Within r2SCAN, the Al–N complex, with Al substituting for Si and N sitting off-center in the Ni vacancy, in orthorhombic nickel monosilicide (space group Pnma, orthorhombic) (MnP type structure, 96-site supercell, 1.90 Å apart, on lattice sites 2.26 Å apart, sharing 1 host neighbour, N beside 2 Si and 1 Ni) is found to have a shortest nitrogen-silicon distance of 1.79 angstrom and a distance of the nitrogen atom from its nominal lattice position of 1.01 angstrom.